{"compound": "DyFeCo3Ga", "space_group": "Cccm", "method": "r2SCAN meta-GGA", "ΔH_f [eV per atom]": -0.22}